Computed values

Nb3V7O20 (P1) was studied in DFT (r2SCAN) (remark: the magnetic order is undecided), where its net spin moment equals 0.33 μ_B/atom.
Within r²SCAN+rVV10, LiAgMg<sub>2</sub>Pd(PO<sub>4</sub>)<sub>2</sub>(SO<sub>4</sub>) (#15) is found to have a net spin moment of 0.00 μ_B/atom.
Pb<sub>2</sub>SbF<sub>7</sub> (#42) was studied in DFT (r2SCAN), where its net spin moment equals 0.00 μ_B/atom.
Mg<sub>12</sub>Cd<sub>4</sub>Se<sub>15</sub> (#217) was studied in DFT (r2SCAN), where its net spin moment equals 0.00 μ_B/atom.
Within r²SCAN+rVV10, NbPS (#71) is found to have a net spin moment of 0.00 μ_B/atom.
PdGa5Al3O14 (Cm) was studied in DFT (r2SCAN), where its net spin moment equals 0.00 μ_B/atom.
Within DFT (r2SCAN), ordered Mg<sub>0.625</sub>Zn<sub>0.375</sub>O (#139) is found to have a net spin moment of 0.00 μ_B/atom.
Within DFT (r2SCAN), Nb<sub>5</sub>B<sub>2</sub>HSe (#140) is found to have a net spin moment of 0.00 μ_B/atom.
Within DFT (r2SCAN), IrPd<sub>4</sub>Pt<sub>19</sub>Cu<sub>8</sub> (#65) is found to have a net spin moment of 0.00 μ_B/atom.
Within DFT (r2SCAN), Ti<sub>7</sub>WN<sub>8</sub> (#225) is found to have a net spin moment of 0.00 μ_B/atom.
ordered Sn<sub>0.2</sub>Ge<sub>0.4</sub>Si<sub>0.4</sub> (#5) was studied in r²SCAN+rVV10, where its net spin moment equals 0.00 μ_B/atom.
Cs<sub>2</sub>AgVS<sub>4</sub> (#70) was studied in DFT (r2SCAN), where its net spin moment equals 0.00 μ_B/atom.
Within DFT (r2SCAN), BaMg<sub>2</sub>AsN (#63) is found to have a net spin moment of 0.00 μ_B/atom.
Zr21Si6C6N22 (P-3m1) was studied in DFT (r2SCAN), where its net spin moment equals 0.00 μ_B/atom.
rock-salt lanthanum monoarsenide (#225) was studied in r²SCAN+rVV10, where its net spin moment equals 0.00 μ_B/atom.
Within DFT (r2SCAN), MgTiON (P4/nmm) is found to have a net spin moment of 0.00 μ_B/atom.
Within hybrid DFT (HSE06), Ba2Ca2SnTe5 (C2) is found to have a net spin moment of 0.00 μ_B/atom.
Ba<sub>39</sub>TcBi<sub>16</sub>O<sub>16</sub> (#42) was studied in r²SCAN+rVV10, where its net spin moment equals 0.00 μ_B/atom.
FeRuSi<sub>2</sub> (#225) was studied in DFT (r2SCAN), where its net spin moment equals 0.00 μ_B/atom.
Within hybrid DFT (HSE06), Sr<sub>3</sub>Lu<sub>2</sub>Si<sub>3</sub>O<sub>12</sub> (#230) is found to have a net spin moment of 0.00 μ_B/atom.
Ba<sub>24</sub>HgHf<sub>5</sub>O<sub>36</sub> (#147) was studied in r²SCAN0 (remark: the magnetic order is undecided), where its net spin moment equals 0.03 μ_B/atom.
Within DFT (r2SCAN), Th<sub>2</sub>N<sub>2</sub>H (#164) is found to have a net spin moment of 0.00 μ_B/atom.
CsAgZrS<sub>3</sub> (#63) was studied in r²SCAN+rVV10, where its net spin moment equals 0.00 μ_B/atom.
Nb<sub>2</sub>W<sub>2</sub>O<sub>11</sub> (#12) was studied in r²SCAN+rVV10, where its net spin moment equals 0.00 μ_B/atom.
HgAs2 (P-3m1) was studied in r²SCAN+rVV10, where its net spin moment equals 0.00 μ_B/atom.
TiPtSi (#216) was studied in DFT-PBEsol, where its net spin moment equals 0.00 μ_B/atom.
Hf<sub>10</sub>Ga<sub>3</sub>C<sub>6</sub> (#6) was studied in DFT (r2SCAN), where its net spin moment equals 0.00 μ_B/atom.
Li2Sr3B26 (Cmmm) was studied in r²SCANh, where its net spin moment equals 0.00 μ_B/atom.
Li<sub>7</sub>AgCo<sub>8</sub>C<sub>32</sub>O<sub>32</sub> (#160) was studied in DFT (r2SCAN), where its net spin moment equals 0.00 μ_B/atom.
Sn2ClF5 (P1) was studied in optB86b-vdW, where its net spin moment equals 0.00 μ_B/atom.
Ti<sub>2</sub>W<sub>2</sub>AlC<sub>3</sub> (#194) was studied in DFT-PBEsol, where its net spin moment equals 0.00 μ_B/atom.
W<sub>5</sub>Re<sub>2</sub>Ge<sub>2</sub> (#139) was studied in DFT (r2SCAN), where its net spin moment equals 0.00 μ_B/atom.